Formula, Symmetry, Case, Theory, Remark, E_surf [J/m²]
Ba2Zn4Mn2As2Te5, I-4m2, (001) surface, r²SCAN+rVV10, -, 0.74
ZnNi5(0001) surface, #189, -, r2SCAN, -, 1.87
Ni5ZrO10B2(120) surface, #26, -, r2SCAN, -, 1.01
NbRuSrBaO6(11-21) surface, #194, -, r2SCAN, perhaps lowered by a distortion, 1.39
ZrOS, P-62m, (10-11) surface, r2SCAN, perhaps lowered by a distortion, 0.25
MoMn2C, Pnma, (010) surface, r2SCAN, -, 2.27
RhCo2(01-12) surface, #164, -, r²SCAN+rVV10, -, 2.56
ordered K0.75Li0.25Ge(100) surface, #62, -, r2SCAN, perhaps lowered by a distortion, 0.39